1T-titanium ditelluride (P-3m1) / PBEsol+SOC / resistivity rise at 300 K 0.36 % per K / resistivity at 77 K 7.8 μΩ cm / current weighted mean free path at 300 K 5.1 nm / Drude lifetime at 300 K 9.4 fs / electronic thermal conductivity by Wiedemann Franz at 300 K 15 W/(m K) / plasma energy 3.3 eV
La3VO5(OH)3 (P21/m) / r2SCAN+U / rms displacement along one axis at 298 K (La) 0.075 Å / rms displacement along one axis at 298 K (V) 0.072 Å / rms displacement along one axis at 298 K (O) 0.102 Å / rms displacement along one axis at 298 K (H) 0.195 Å
InBi3O7 (C2221) / r2SCAN meta-GGA (remark: has imaginary modes; may be too low, without LO-TO splitting) / highest phonon frequency 632 cm-1
Ba2NiPtO6 (P-3m1) / r2SCAN+U / electron Frohlich coupling 5.73 / mean longitudinal polar phonon 24 meV
Zn2MgS3 (Cmc21), at T = 600 K / r2SCAN meta-GGA / lattice thermal conductivity (a) 6.3 W/(m K) / lattice thermal conductivity (b) 6.8 W/(m K) / lattice thermal conductivity (c) 7.5 W/(m K)
Y2CaSe4 (Imma) / r2SCAN+rVV10 / rms displacement at 298 K (Se, a) 0.093 Å / rms displacement at 298 K (Se, b) 0.095 Å / rms displacement at 298 K (Se, c) 0.092 Å
As2Se2S (C2/m) / r2SCAN+rVV10 / mean phonon frequency (As) 143 cm-1 / mean phonon frequency (Se) 130 cm-1 / mean phonon frequency (S) 220 cm-1
Ba2AlSbSe5 (Cmc21) / r2SCAN+rVV10 / vibrational free energy (50 K) 23 meV/atom / vibrational free energy (100 K) 17 meV/atom / vibrational free energy (200 K) -9 meV/atom / vibrational free energy (298 K) -47 meV/atom / vibrational free energy (600 K) -205 meV/atom / vibrational free energy (1000 K) -475 meV/atom
Nb2Se (C2/m), at T = 600 K / r2SCAN meta-GGA / cubic forces at classical thermal displacements percent of harmonic 22 / four phonon percent of heat carrying phonons scattering 8 / tunnelling percent of conductivity 5
LuSBr (Pmmn), mobile holes (h⁺) / HSE06+SOC / Seebeck coefficient at 600 K (doping 1e+18 per cm³) 586 μV/K / Seebeck coefficient at 600 K (doping 1e+19 per cm³) 390 μV/K / Seebeck coefficient at 600 K (doping 1e+20 per cm³) 210 μV/K / Seebeck coefficient at 600 K (doping 1e+21 per cm³) 90 μV/K
Al2SrGe2 (P-3m1) / r2SCAN+SOC (remark: The undoped crystal's own electrons and holes change the coefficient by 10 μV/K or more up to 10²⁰ per cm³ at 300 K, up to 10²⁰ at 600 K and up to 10²⁰ at 900 K, and the second set's often at heavier doping and lower temperature too. Those values, of which some even have their sign reversed, hang on the overlap, and on giving electrons and holes the same relaxation time. r2SCAN can close a real gap. HSE06 gives these bands no gap) / undoped conductivity over relaxation time (300 K) 13 ×10¹⁸ per Ω m s / undoped conductivity over relaxation time (600 K) 18 ×10¹⁸ per Ω m s / undoped conductivity over relaxation time (900 K) 24 ×10¹⁸ per Ω m s
SnBi3Ag3Se8 (R-3m) / HSE06+SOC / undoped Seebeck coefficient with scattering by density of states (300 K) -192 μV/K / undoped Seebeck coefficient with scattering by density of states (600 K) -131 μV/K / undoped Seebeck coefficient with scattering by density of states (900 K) -71 μV/K
OsGd3O7 (Amm2) / r2SCAN meta-GGA / rms displacement along one axis at 0 K (Gd) 0.033 Å / rms displacement along one axis at 0 K (Os) 0.026 Å / rms displacement along one axis at 0 K (O) 0.059 Å
CHN5O3 (Cc) / r2SCAN+rVV10 / vibrational free energy (50 K) 148 meV/atom / vibrational free energy (100 K) 146 meV/atom / vibrational free energy (200 K) 139 meV/atom / vibrational free energy (298 K) 128 meV/atom / vibrational free energy (600 K) 68 meV/atom / vibrational free energy (1000 K) -53 meV/atom
K2NiF4-type CoLaSrO4 (I4mm) / r2SCAN+U / rms displacement at 298 K (Sr, c) 0.061 Å / rms displacement at 298 K (Sr, perpendicular to c) 0.072 Å / rms displacement at 298 K (La, c) 0.057 Å / rms displacement at 298 K (La, perpendicular to c) 0.066 Å / rms displacement at 298 K (Co, c) 0.058 Å / rms displacement at 298 K (Co, perpendicular to c) 0.049 Å
MnCsP4O12 (P21) / r2SCAN+U and HSE06 / elastic constant (C44) 25.3 GPa / elastic constant (C55) 30.0 GPa / elastic constant (C66) 24.2 GPa / elastic constant (C15) 7.0 GPa / elastic constant (C25) 1.0 GPa / elastic constant (C35) 10.0 GPa
MnCO3 (manganese carbonate) (P2/c), at T = 300 K / r2SCAN+U / cubic forces at classical thermal displacements percent of harmonic 13 / four phonon percent of heat carrying phonons scattering 22 / tunnelling percent of conductivity 10
Ni7Sr9O21 (P1) / r2SCAN+U / spontaneous polarisation 5.3 μC/cm²
Fr2VCl6 (I4/mmm) / r2SCAN+U+rVV10 / rms displacement along one axis at 298 K (Fr) 0.155 Å / rms displacement along one axis at 298 K (V) 0.141 Å / rms displacement along one axis at 298 K (Cl) 0.157 Å
ZnC4N2H4I2 (P21/m) / r2SCAN+rVV10 and r2SCAN / hole Frohlich coupling 4.43 / hole polaron binding 81 meV / mean longitudinal polar phonon 17 meV
TiSnO4 (Cm) / r2SCAN meta-GGA / elastic constant (C11) 350 GPa / elastic constant (C12) 95.6 GPa / elastic constant (C13) 149 GPa / elastic constant (C22) 443 GPa / elastic constant (C23) 107 GPa / elastic constant (C33) 351 GPa
Zn(NH3)CO3 (Pna21) / r2SCAN+rVV10 / mean phonon frequency (Zn) 175 cm-1 / mean phonon frequency (C) 1012 cm-1 / mean phonon frequency (O) 514 cm-1 / mean phonon frequency (N) 578 cm-1 / mean phonon frequency (H) 1732 cm-1
Mn2Ca3O7 (Cmc21) / r2SCAN+U / computed non-polar reference's band gap 1.42 eV
TiFeSbO6 (P42nm) / r2SCAN+U and HSE06 / elastic constant (C11) 275 GPa / elastic constant (C12) 179 GPa / elastic constant (C13) 154 GPa / elastic constant (C33) 445 GPa / elastic constant (C44) 111 GPa / elastic constant (C66) 211 GPa